With r2SCAN, we obtain for the OSb3Zr5(11-22) surface (space group P63/mcm) a workfunction of 3.74 eV.
With r2SCAN, we obtain for the (11-23) surface of Pd20Te7 (space group R-3) a workfunction of 4.74 eV.